With HSE06 on r²SCAN geometries, we obtain for an O atom (bonded to 3 In at 2.04 to 2.15 Å) in amorphous In-Ga-Zn-O (In:Ga:Zn = 10:1:1) (undefected host, quenched structure no. 7) (remark: such values missed their lab check; a learned potential made the glass) a ¹⁷O quadrupole coupling constant (C_Q) of 5.87 MHz.
Calculations on an O atom (bonded to 3 In and 1 Zn; 3.54 Å from the defect) at an O vacancy (charge 0; the missing O was bonded to 2 In, 1 Ga and 1 Zn; nearest metals Ga at 2.2 Å, Zn at 2.2 Å, In at 2.3 Å, In at 2.6 Å and In at 3.0 Å) in amorphous In-Ga-Zn-O (In:Ga:Zn = 2:1:1) with LAK on r²SCAN geometries (remark: such values missed their lab check; a learned potential made the glass; includes a lasting rearrangement of the glass) yield a ¹⁷O quadrupole coupling constant (C_Q) of 1.89 MHz.
Calculations on an O atom (bonded to 1 In and 2 Ga; 2.70 Å from the defect) at an O vacancy (charge 0; the missing O was bonded to 2 Ga and 1 Zn; nearest metals Ga at 1.3 Å, Zn at 1.9 Å, Ga at 2.7 Å, Zn at 2.8 Å and In at 3.4 Å) in amorphous In-Ga-Zn-O (In:Ga:Zn = 2:1:2) with r²SCAN (remark: such values missed their lab check; a learned potential made the glass; includes a lasting rearrangement of the glass) yield a ¹⁷O quadrupole coupling constant (C_Q) of 5.82 MHz and a quadrupole asymmetry parameter η of 0.63.
With HSE06 on r²SCAN geometries, we obtain for an O atom (bonded to 3 In and 1 Zn at 2.02 to 2.20 Å) in amorphous ternary oxide containing indium and zinc in a mole ratio of 5 to 1 (undefected host, quenched structure no. 4) (remark: such values missed their lab check; a learned potential made the glass) a ¹⁷O quadrupole coupling constant (C_Q) of 2.59 MHz.
With HSE06 on r²SCAN geometries, we obtain for an O atom (bonded to 1 Ga and 3 Zn; 3.05 Å from the defect) at an O vacancy holding one H (charge -1; as H on metal; the missing O was bonded to 2 Ga and 1 Zn; nearest metals Zn at 1.8 Å, Ga at 1.9 Å, Ga at 2.1 Å, Zn at 2.7 Å and Ga at 3.4 Å) in amorphous Ga-Zn oxide (Ga:Zn = 1:2) (remark: such values missed their lab check; a learned potential made the glass; metals trap two of the electrons, and in HSE06 such forms are almost never as stable as charge +1) a ¹⁷O quadrupole coupling constant (C_Q) of 2.32 MHz.
Calculations on an O atom (bonded to 2 In, 1 Ga and 1 Zn; to 1 In, 1 Ga and 1 Zn without the defect; 3.79 Å from the defect) at an O vacancy holding one H (charge +1; as H on metal; the missing O was bonded to 1 In, 1 Ga and 1 Zn; nearest metals Zn at 1.9 Å, In at 2.2 Å, In at 3.0 Å, Zn at 3.1 Å and Zn at 3.1 Å) in amorphous In-Ga-Zn oxide (In:Ga:Zn = 2:1:3) with HSE06 on r²SCAN geometries (remark: such values missed their lab check; a learned potential made the glass; includes a lasting rearrangement of the glass) yield a ¹⁷O quadrupole coupling constant (C_Q) of 3.50 MHz.
With r²SCAN, we obtain for an O atom (bonded to 3 In and 1 Ga; to 2 In and 1 Ga without the defect; 3.50 Å from the defect) at an O vacancy holding two H (charge 0; as two H on metals; the missing O was bonded to 3 In and 1 Ga; nearest metals In at 2.1 Å, Ga at 2.2 Å, In at 2.3 Å, In at 2.4 Å and In at 3.3 Å) in amorphous ternary oxide containing indium and gallium in a mole ratio of 3 to 1 (remark: such values missed their lab check; a learned potential made the glass) a ¹⁷O quadrupole coupling constant (C_Q) of -3.62 MHz and a quadrupole asymmetry parameter η of 0.76.
Calculations on an O atom (bonded to 1 In, 1 Ga and 1 Zn at 1.79 to 2.09 Å) in amorphous In-Ga-Zn-O (In:Ga:Zn = 1:4:1) (undefected host, quenched structure no. 5) with r²SCAN (remark: such values missed their lab check; a learned potential made the glass) yield a ¹⁷O quadrupole coupling constant (C_Q) of 3.75 MHz and a quadrupole asymmetry parameter η of 0.80.
Calculations on an O atom (neighbours Ga at 1.79 Å (which has 4 O), In at 2.04 Å (5 O), In at 2.27 Å (4 O); 3.27 Å from the defect) at an O vacancy (charge 0; the missing O was bonded to 2 In and 1 Ga; nearest metals In at 1.7 Å, In at 1.9 Å, Ga at 2.0 Å, In at 3.6 Å and In at 3.8 Å) in amorphous ternary oxide containing indium and gallium in a mole ratio of 2 to 1 with HSE06 on r²SCAN geometries (remark: such values missed their lab check; a learned potential made the glass) yield a ¹⁷O quadrupole coupling constant (C_Q) of 4.37 MHz and a quadrupole asymmetry parameter η of 0.80.
Calculations on an O atom (bonded to 2 Ga and 1 Zn; 3.60 Å from the defect) at an O vacancy with one H 2.2 Å away (charge -1; as H on metal; the missing O was bonded to 2 Ga and 2 Zn; the metals nearest to the vacant site are Ga at 1.4 Å, Ga at 1.6 Å, Zn at 2.1 Å, Zn at 2.6 Å and Zn at 2.7 Å) in amorphous ternary oxide containing gallium and zinc in a mole ratio of 1 to 1 with LAK on r²SCAN geometries (remark: such values missed their lab check; a learned potential made the glass; metals trap two of the electrons) yield a ¹⁷O quadrupole coupling constant (C_Q) of 5.49 MHz.
With HSE06 on r²SCAN geometries, we obtain for an O atom (bonded to 3 In and 1 Zn; 3.91 Å from the defect) at interstitial H (charge +1; as a hydroxyl; nearest metals Zn at 2.2 Å, In at 2.6 Å, In at 2.7 Å, In at 2.7 Å and In at 2.9 Å) in amorphous ternary oxide containing indium and zinc in a mole ratio of 1 to 1 (remark: such values missed their lab check; a learned potential made the glass) a ¹⁷O quadrupole coupling constant (C_Q) of -2.38 MHz.
Calculations on an O atom (bonded to 4 In; 2.46 Å from the defect) at interstitial H (charge -1; as a hydroxyl; nearest metals In at 2.6 Å, In at 2.7 Å, In at 2.8 Å, In at 2.8 Å and In at 2.9 Å) in In2O3 in the amorphous state with HSE06 on r²SCAN geometries (remark: such values missed their lab check; a learned potential made the glass; metals trap two of the electrons, and in HSE06 such forms are almost never as stable as charge +1; includes a lasting rearrangement of the glass) yield a ¹⁷O quadrupole coupling constant (C_Q) of 4.48 MHz.
With LAK on r²SCAN geometries, we obtain for an O atom (bonded to 3 Ga; 3.06 Å from the defect) at an O vacancy (charge 0; the missing O was bonded to 3 Ga; nearest metals Ga at 1.5 Å, Ga at 1.7 Å, Ga at 2.4 Å, Ga at 3.1 Å and Ga at 3.4 Å) in amorphous ternary oxide containing gallium and zinc in a mole ratio of 5 to 1 (remark: such values missed their lab check; a learned potential made the glass) a ¹⁷O quadrupole coupling constant (C_Q) of 6.63 MHz.
Calculations on an O atom (bonded to 3 Ga at 1.80 to 1.90 Å) in Ga2O3 in the amorphous state (undefected host, quenched structure no. 5) with HSE06 on r²SCAN geometries (remark: such values missed their lab check; a learned potential made the glass) yield a ¹⁷O quadrupole coupling constant (C_Q) of 4.25 MHz.
Calculations on an O atom (bonded to 2 In and 1 Zn; 3.88 Å from the defect) at an O vacancy (charge +2; the missing O was bonded to 3 In and 1 Zn; nearest metals In at 2.2 Å, In at 2.4 Å, Zn at 2.7 Å, In at 2.7 Å and Zn at 2.9 Å) in amorphous In-Ga-Zn-O (In:Ga:Zn = 3:1:1) with r²SCAN (remark: such values missed their lab check; a learned potential made the glass) yield a ¹⁷O quadrupole coupling constant (C_Q) of 6.05 MHz and a quadrupole asymmetry parameter η of 0.08.
Calculations on an O atom (bonded to 2 In and 1 Ga; 3.07 Å from the defect) at interstitial H (charge +1; as a hydroxyl; nearest metals Ga at 2.4 Å, In at 2.6 Å, In at 2.6 Å, In at 2.7 Å and In at 2.9 Å) in amorphous ternary oxide containing indium and gallium in a mole ratio of 1 to 1 with r²SCAN (remark: such values missed their lab check; a learned potential made the glass) yield a ¹⁷O quadrupole coupling constant (C_Q) of 5.69 MHz and a quadrupole asymmetry parameter η of 0.26.
Calculations on an O atom (bonded to 1 In and 2 Ga; 3.04 Å from the defect) at an O vacancy holding one H (charge +1; as H on metal; the missing O was bonded to 2 In and 1 Ga; nearest metals Ga at 1.9 Å, In at 2.3 Å, In at 2.3 Å, Zn at 3.0 Å and In at 3.7 Å) in amorphous In-Ga-Zn-O (In:Ga:Zn = 1:2:1) with HSE06 on r²SCAN geometries (remark: such values missed their lab check; a learned potential made the glass) yield a ¹⁷O quadrupole coupling constant (C_Q) of 5.98 MHz.
Calculations on an O atom (bonded to 4 Zn; 3.17 Å from the defect) at an O vacancy holding two H (charge +2; as one H on metal and a hydroxyl; the missing O was bonded to 4 Zn; nearest metals Zn at 1.9 Å, Zn at 2.0 Å, Zn at 2.2 Å, Zn at 2.4 Å and Zn at 2.7 Å) in amorphous ternary oxide containing indium and zinc in a mole ratio of 1 to 5 with LAK on r²SCAN geometries (remark: such values missed their lab check; a learned potential made the glass) yield a ¹⁷O quadrupole coupling constant (C_Q) of 3.06 MHz.
Calculations on an O atom (of a hydroxyl; neighbours Ga at 1.84 Å (which has 4 O), In at 2.15 Å (6 O); H at 0.987 Å; 0.99 Å from the defect) at interstitial H (charge +1; as a hydroxyl; nearest metals Ga at 2.2 Å, Ga at 2.5 Å, In at 2.6 Å, Ga at 2.8 Å and Ga at 3.0 Å) in amorphous ternary oxide containing indium and gallium in a mole ratio of 1 to 5 with HSE06 on r²SCAN geometries (remark: such values missed their lab check; a learned potential made the glass) yield a ¹⁷O quadrupole coupling constant (C_Q) of 6.24 MHz and a quadrupole asymmetry parameter η of 0.65.
Calculations on an O atom (bonded to 2 In and 2 Zn; 3.13 Å from the defect) at an O vacancy with one H 2.7 Å away (charge -1; as H on metal; the missing O was bonded to 2 In and 2 Zn; the metals nearest to the vacant site are In at 1.7 Å, Zn at 1.9 Å, In at 2.0 Å, Zn at 2.7 Å and Ga at 3.6 Å) in amorphous In-Ga-Zn-O (In:Ga:Zn = 5:1:6) with LAK on r²SCAN geometries (remark: such values missed their lab check; a learned potential made the glass; it may ionize in a larger cell; metals trap two of the electrons, and in HSE06 such forms are almost never as stable as charge +1) yield a ¹⁷O quadrupole coupling constant (C_Q) of 1.83 MHz.
Calculations on an O atom (bonded to 1 In and 2 Ga; 3.31 Å from the defect) at an O vacancy holding one H (charge +1; as H on metal; the missing O was bonded to 2 In, 1 Ga and 1 Zn; nearest metals Ga at 2.1 Å, In at 2.2 Å, Zn at 2.3 Å, In at 2.9 Å and Ga at 3.5 Å) in amorphous In-Ga-Zn oxide (In:Ga:Zn = 2:3:1) with r²SCAN (remark: such values missed their lab check; a learned potential made the glass) yield a ¹⁷O quadrupole coupling constant (C_Q) of 6.14 MHz and a quadrupole asymmetry parameter η of 0.32.
With r²SCAN, we obtain for an O atom (bonded to 4 Zn; 3.71 Å from the defect) at an O vacancy holding two H (charge +2; as one H on metal and a hydroxyl; the missing O was bonded to 2 In and 1 Zn; nearest metals Zn at 1.9 Å, In at 2.0 Å, In at 2.0 Å, In at 3.2 Å and Zn at 3.9 Å) in amorphous In-Zn oxide (In:Zn = 1:2) (remark: such values missed their lab check; a learned potential made the glass) a ¹⁷O quadrupole coupling constant (C_Q) of 2.19 MHz and a quadrupole asymmetry parameter η of 0.47.
With r²SCAN, we obtain for an O atom (bonded to 2 In and 2 Zn; 2.67 Å from the defect) at an O vacancy holding one H (charge +1; as H on metal; the missing O was bonded to 4 In; nearest metals In at 1.9 Å, In at 2.1 Å, In at 2.4 Å, In at 2.6 Å and In at 3.3 Å) in amorphous ternary oxide containing indium and zinc in a mole ratio of 2 to 1 (remark: such values missed their lab check; a learned potential made the glass; the sign means little, as η is near 1) a ¹⁷O quadrupole coupling constant (C_Q) of 3.31 MHz and a quadrupole asymmetry parameter η of 0.91.
With LAK on r²SCAN geometries, we obtain for an O atom (bonded to 2 In and 1 Ga; 2.87 Å from the defect) at interstitial H (charge +1; as a hydroxyl; nearest metals In at 2.5 Å, In at 2.5 Å, In at 2.8 Å, In at 3.0 Å and In at 3.3 Å) in amorphous In-Ga-Zn-O (In:Ga:Zn = 4:1:1) (remark: such values missed their lab check; a learned potential made the glass) a ¹⁷O quadrupole coupling constant (C_Q) of 3.97 MHz.